DFT results

DFT (r2SCAN) predicts that an O atom (bonded to 1 In and 2 Ga; 3.76 Å from the defect) at an O vacancy (charge +2; the missing O was bonded to 2 In and 2 Zn; nearest metals Zn at 2.0 Å, In at 2.2 Å, In at 2.5 Å, Zn at 2.6 Å and Ga at 3.1 Å) in a-InGaZnO4 (remark: not checked against measurements; a learned potential made the glass; includes a lasting rearrangement of the glass; without the cell's charged background, about 0.2 eV higher per unit of positive charge; with the core hole its sign may differ) has an initial-state chemical shift of the O 1s binding energy from its mean in the defect-free film of -0.18 eV and an initial-state O 1s core-level binding energy shift relative to the same atom in the defect-free structure of -0.40 eV.